With r2SCAN-D4//ωB97X-D3(BJ), we obtain for the gas-phase silylation Ni(CH2CHCH2)Cp + SiH4 → Ni(CH2CHCH2)(SiH3) + CpH (remark: not checked against measurements) a 298 K reaction enthalpy of 183.0 kJ/mol.
With r2SCAN+rVV10 with PBEsol's Born charges and ε∞, we obtain for perovskite-type BaTiO3 with 2 Al on the Ti sublattice and 1 vacancy on the O sublattice per 8 formula units (lowest arrangement found, stress-free, space group P4mm, pseudocubic axes a ≤ b ≤ c, single domain at 0 K and fixed strain) (remark: this method missed its lab check; the cell is polar, so this may be a frozen ferroelectric's response) a b-axis relative permittivity between −1 and +1 MV/cm of 95.9, an induced polarisation along the b axis at 1 MV/cm of 8.40 μC/cm² and an ESD at 1 MV/cm along b of 3.54 J/cm³.
With r2SCAN with HSE06 band edges, we obtain for Br_Si in Si (in the growth that favours it most, with chemical potentials relative to the elements of -1.15 eV for Br and 0 eV for Si) (remark: the defect may not keep this charge in a larger cell; not checked against measurements) a formation energy at the VBM for charge state +3 of 3.66 eV.
Calculations on NH-covered Mo/Si-terminated tetragonal MoSi2(110) (1.25 nm² cell) with rev-vdW-DF2 yield a Φ at 0.8 adsorbates per nm² of 4.23 eV, a mean Bader charge per adsorbate at 0.8 per nm² of -1.40 e, a Φ at 2.4 adsorbates per nm² of 3.82 eV, a mean Bader charge per adsorbate at 2.4 per nm² of -1.41 e, a Φ at 5.6 adsorbates per nm² of 2.92 eV and a mean Bader charge per adsorbate at 5.6 per nm² of -1.43 e.
Calculations on Pca2₁ HfO2 with 12.5% Ce on the cation sites (stress-free, one quasi-random Hf28Ce4O64 cell) with r2SCAN+rVV10 yield an average Born effective charge of Ce of 5.49 e, an average Born effective charge of Hf of 5.27 e and an average Born effective charge of O of -2.65 e.
Calculations on Ti(N(CH3)2)(NH2)Cp adsorbed on N/Ti-terminated TiN(100) with optB88-vdW//rev-vdW-DF2 (remark: the same calculation in rev-vdW-DF2 missed its lab check) yield a formation energy (reference phases: Ti(s), CH4(g), NH3(g), H2(g)) of 3.07 eV.
With optB88-vdW//rev-vdW-DF2, we obtain for the reaction Al(MeCp)I2* → AlI2* + (MeCp)* on Al/Sc-terminated Al3Sc(111) (remark: the same calculation in rev-vdW-DF2 missed its lab check) an ETS − EIS, with the adsorbed reactant as initial state of 0.20 eV and a TS energy vs. gas-phase reactant of -2.38 eV.
Calculations on methylsilane adsorbed on amorphous SiO2 with 4.1 OH per nm² (1.45 nm² cell, gas at 10 Pa) with transition-state theory on optB88-vdW//r2SCAN+rVV10 (remark: not checked against measurements; one patch of a glass that a learned potential made; the slab has a lower form) yield a log10 θeq of the intact molecule at 250 °C, neglecting reactions of -5.2.
Calculations on the reaction Hf(tfac)4* + 4 H* (on O) → Hf vacancy holding 4 H + Hf(tfac)4(g) (tfac = trifluoroacetylacetonate) at a top Hf atom (originally bonded to 5 O) on amorphous HfO2 at zero adsorbate coverage (1.19 nm² cell) with ωB97M-V//r2SCAN+rVV10 (remark: not checked against measurements; a state may be metastable; crowded by its periodic images; one patch of a glass that a learned potential made) yield an energy change on desorption of the etch product of 2.79 eV.
Calculations on brittle cleavage parallel to the (11-20) crystallographic plane of N4 Si3 [#176] (β-Si3N4-type structure, a cut that shares one atomic plane's atoms between the two sides, with N outermost on both sides) with r2SCAN (remark: this cut was chosen for its relaxed work, and a flat one may break fewer bonds; on a k-mesh that may miss the band edges) yield a calculated band gap at a rigid opening of 0.15 Å of 4.90 eV, a calculated band gap at a rigid opening of 0.3 Å of 4.55 eV, a calculated band gap at a rigid opening of 0.45 Å of 3.88 eV, a calculated band gap at a rigid opening of 0.6 Å of 3.11 eV, a calculated band gap at a rigid opening of 0.8 Å of 2.13 eV and a calculated band gap at a rigid opening of 1.05 Å of 1.11 eV.
Calculations on Ta_5 cluster on monolayer WS2 (lowest form found, unreacted with the surface) with r2SCAN+rVV10 (remark: this method missed its lab check; a much lower form may have been missed; rests on an intact structure that is metastable against reacting with the surface) yield an E_3 + E_2 − EN (adsorbed clusters, N the total number of atoms) of 5.12 eV.
Calculations on the gas-phase dissociative ionization e⁻ + ZnMeEt → ZnEt + CH3⁺ + 2 e⁻ with CCSD(T)//ωB97X-D3(BJ) (remark: not checked against measurements) yield a thermochemical threshold at 0 K of 12.97 eV.
With r2SCAN ΔSCF on r2SCAN+rVV10 geometries, we obtain for a surface Ru atom (bonded to 6 Al and 4 Ru, and to 2 O and Ru of the adsorbate; 0.1 Å above the adsorbate-free surface's top heavy atom; one of 2 alike) beside intact adsorbed RuO4 on clean RuAl(110) (coverage 1.00 per nm²) (remark: its lab check passed, but had no case like this; partly dissociated, with a bond stretched by over 18%; at best metastable, as a reacted form is lower) a Ru 3d5/2 chemical shift referenced to the substrate's own Ru 3d5/2 line of 0.80 eV, a Ru 3d5/2 core-level shift excluding final-state screening, relative to the same line of the substrate of 0.99 eV and a Ru 3d5/2 XPS shift due to final-state effects, measured from the substrate's own peak of -0.19 eV.
With r2SCAN+rVV10, we obtain for the etch step *WO + *Cl → WOCl(g) (the W is an adatom, and takes Cl from the terrace) on W(110) with 3.5 Cl per nm² on its terrace (1.13 nm² cell) (remark: the open-shell product is less sure) a ZPE correction to ΔEr to the separated products of -0.05 eV.
Calculations on the reaction O-H* + Ru(EtCp)2 → O-Ru(EtCp)* + EtCpH (Ru(EtCp)2 = bis(ethylcyclopentadienyl)ruthenium) at a full inhibitor layer of 3-hexyne (bound by hexyne + H* → C6H11*; 2.7 per nm²), less one molecule per cell, on amorphous TiO2 with 4.1 OH per nm² (1.46 nm² cell, gas at 10 Pa) with transition-state theory on rev-vdW-DF2//r2SCAN+rVV10 (remark: not checked against measurements; an unconfirmed saddle; one patch of a glass that a learned potential made; the separated products may be too high; with estimated vibrations) yield a log10(net TOF / s⁻¹) at 150 °C, without competing reactions of -17.1, a log10(net TOF / s⁻¹) at 250 °C, without competing reactions of -14.1 and a log10(net TOF / s⁻¹) at 350 °C, without competing reactions of -12.1.
With optB88-vdW//rev-vdW-DF2, we obtain for SiCl3CH3(ads) → CH3(ads) + SiCl3(ads) on RhSi(011) with Si termination, MnP structure type, axes b < a < c (remark: not checked against measurements) a reaction energy E_rxn, non-interacting separate adsorbates of -0.87 eV.